Calculated properties

| formula | space group | case | method | mass that the first step takes up as H2 [%] |
|---|---|---|---|---|
| Ti3MoRh | I4mm | - | DFT-r2SCAN | 0.38 |
| Ti2Al | P63/mmc, no. 194 | - | DFT-r2SCAN | 0.41 |
| Sc3Ni3Al | Cmcm | - | DFT-r2SCAN | 0.60 |
| Zr4IrGa | P4/mcc, no. 124 | species: H2, start: crystal | DFT-PBEsol | 0.27 |
| Y4Si3 | I-43d, no. 220 | - | DFT-r2SCAN | 0.46 |
| Zr4CuGe | I422, no. 97 | - | DFT-r2SCAN | 0.52 |
| Zr2ZnAs | P21/m, no. 11 | - | DFT-r2SCAN | 0.31 |
| MgZr2Ag | P4/mmm, no. 123 | - | DFT-r2SCAN | 0.64 |